Calculated properties

r²SCAN with HSE06 band edges gives a F vacancy defect in orthorhombic Al2 Ba3 F12 (Pnnm) (4g (0.04, 0.86, 0)) an emission linewidth at room temperature for hole capture by the 0 charge state of 0.67 eV.

r²SCAN+rVV10 with HSE06 band edges gives C replacing P in hexagonal ordered RbZnAs<sub>0.5</sub>P<sub>0.5</sub> (P-6m2) (in the growth environment that most promotes this defect) (remark: further charges may be stable) a formation energy ΔE<sub>f</sub> with the Fermi level at the center of the bandgap of 3.15 eV.

DFT (r2SCAN) gives the (0001) surface of V5Si3 (P63/mcm) (ending in V3Si3 over 2 V) a work function φ of 4.66 eV.

r²SCAN with HSE06 band edges gives Zn replacing Ga in tetragonal Cu1 Ga1 Mg2 Se4 (I-42m) (remark: further charges may be stable) an acceptor level (0/1-) above E<sub>v</sub> of 0.53 eV and an acceptor level (0/1-) below E<sub>c</sub> of 1.68 eV.

r²SCAN+U predicts that a configurationally random alloy of Ni<sub>x</sub>Ca<sub>1−x</sub>Nb<sub>2</sub>O<sub>6</sub> (x = 0.667) (Pbcn) has a mixing energy per atom (ΔE<sub>mix</sub>) of 14.6 meV per atom, an alloy interaction parameter of 0.589 eV per shared site, a net spin magnetic moment per atom of 0.15 Bohr magnetons per atom, a ρ of 5.27 g cm⁻³ and a relative excess volume V^E/V<sub>Vegard</sub> of 0.5 %.

DFT (r2SCAN) gives the (100) surface of cubic B1 Rh3 Zr1 (Pm-3m) (terminated by half a plane of ZrRh, with Rh<sub>2</sub>B beneath) an isotropic part of the surface stress tensor (positive for tension) of 3.0 N/m.

hybrid DFT (HSE06) gives the (100) surface of monoclinic O9 Sr3 Ti2 V1 (C2/m) (terminated by half a plane of O, with SrTi beneath, from the bulk band edges) a conduction band minimum below the vacuum level of 4.41 eV.

hybrid DFT (HSE06) gives the (31-2) surface of monoclinic Bi2 Mg1 S4 (C2/m) (S-terminated, with Bi beneath, from the bulk band edges) a conduction band minimum below the vacuum level of 3.29 eV.

DFT (r2SCAN) gives the (100) surface of monoclinic strontium metavanadate (C2/c) (terminated by half a plane of O, with O, V, half a plane of O and Sr beneath) a γ<sub>surf</sub> of 0.34 J/m^2.

DFT (r2SCAN) gives the (110) surface of SrPt4Ag (F-43m) (ending in SrPt2Ag over 2 Pt) a work function φ of 3.40 eV.

DFT (r2SCAN) predicts that the (100) surface of L12 ScIr<sub>3</sub> (ScIr-terminated, with 2 Ir beneath) has a work function φ of 4.45 eV.

hybrid DFT (HSE06) predicts that interstitial Mg in rutile TiO2 (P42/mnm) (remark: further charges may be stable) has a double donor level (2+/1+) above E<sub>v</sub> of 3.23 eV and a double donor level (2+/1+) below E<sub>c</sub> of 0.17 eV.

r²SCAN+rVV10 with HSE06 band edges predicts that S replacing Se in trigonal In1 Se3 Si1 (P-31m) (in the growth environment that most promotes this defect) has a defect formation energy ΔH<sub>D</sub>,q (q = 0, E<sub>F</sub> = E<sub>V</sub>) of 0.10 eV.

r²SCAN+rVV10 with HSE06 band edges gives F replacing S in orthorhombic Hg3 Rb2 S4 (Ibam) (in the growth environment that most promotes this defect) a defect formation energy ΔH<sub>D</sub>,q (q = +1, E<sub>F</sub> = E<sub>V</sub>) of -0.14 eV, a defect formation energy ΔH<sub>D</sub>,q (q = 0, E<sub>F</sub> = E<sub>V</sub>) of 1.66 eV and a defect formation energy ΔH<sub>D</sub>,q (q = -1, E<sub>F</sub> = E<sub>V</sub>) of 2.90 eV.

DFT (r2SCAN) predicts that the (11-1) surface of M-yttrium orthotantalate (O-terminated, with Y beneath, from the bulk band edges) has a conduction band minimum below the vacuum level of 1.08 eV.

DFT (r2SCAN) gives As as a dilute alloying solute in tetragonal Au3 Ba1 Ge1 (P4/nmm) (remark: it replaces Au; with a chemical potential of -0.32 eV for the replaced atom) a solution energy E<sub>sol</sub> (elemental solute reference) of -0.48 eV.

r²SCAN with HSE06 band edges gives O replacing N in cubic N12 P6 S1 Zn4 (I-43m) (in equilibrium with the host's decomposition products) a defect formation energy ΔH<sub>D</sub>,q (q = +1, E<sub>F</sub> = E<sub>V</sub>) of -1.92 eV, a defect formation energy ΔH<sub>D</sub>,q (q = 0, E<sub>F</sub> = E<sub>V</sub>) of 2.68 eV and a defect formation energy ΔH<sub>D</sub>,q (q = -1, E<sub>F</sub> = E<sub>V</sub>) of 6.22 eV.

r²SCAN with HSE06 band edges predicts that N replacing O in triclinic ordered Hf<sub>0.75</sub>Zr<sub>0.25</sub>O<sub>2</sub> (P-1) (atomic position 2i: 0.05, 0.48, 0.62) (remark: further charges may be stable) has a PL band width W(300 K) for electron capture by the 0 state of 0.69 eV.

DFT (r2SCAN) predicts that the (101) surface of orthorhombic Gd2 O5 Ti1 (Pnma) (O-terminated, with Ti beneath) has a γ<sub>surf</sub> of 1.09 J/m^2.

r²SCAN with HSE06 band edges gives Nb replacing Te in monoclinic sodium ditellurite (C2/c) (8f (0.06, 0.5, 0.18)) a ZPL energy for electron capture by the +1 charge state of 2.05 eV, a lattice relaxation energy for electron capture by the +1 charge state of 1.63 eV, a mean phonon energy ħω for electron capture at q = +1 of 27 meV, a Huang–Rhys factor (lower bound) for electron capture in the +1 charge state of 60.2 and a classical ΔE<sub>b</sub> for nonradiative electron capture at charge +1 of 0.03 eV.

DFT (r2SCAN) gives a neutral N vacancy in Ti3C2N (Immm) (N-rich) a formation enthalpy of 2.87 eV.

DFT (r2SCAN) predicts that the (10-11) surface of hexagonal B1 Ce1 Pt2 (P6<sub>2</sub>22) (CePt-terminated, with Pt beneath and, on the other side, Ce-terminated, with CePt beneath) has an averaged surface energy E<sub>surf</sub> of 1.50 J/m^2 and a mean direction-averaged surface stress (tensile positive) of 1.7 N/m.

r²SCAN+rVV10 with HSE06 band edges gives Se replacing Te in monoclinic Ge1 Te6 Ti1 (C2/m) (4i site at (0.37, 0, 0.54), under the growth conditions most favorable for the defect) a defect formation energy ΔH<sub>D</sub>,q (q = 0, E<sub>F</sub> = E<sub>V</sub>) of 0.29 eV and a defect formation energy ΔH<sub>D</sub>,q (q = -2, E<sub>F</sub> = E<sub>V</sub>) of 1.79 eV.

DFT (r2SCAN) gives a configurationally random alloy of Sn<sub>x</sub>S<sub>1−x</sub>O<sub>2</sub> (x = 0.929) (P4<sub>2</sub>/mnm) a volume of 12.2 Å3/atom.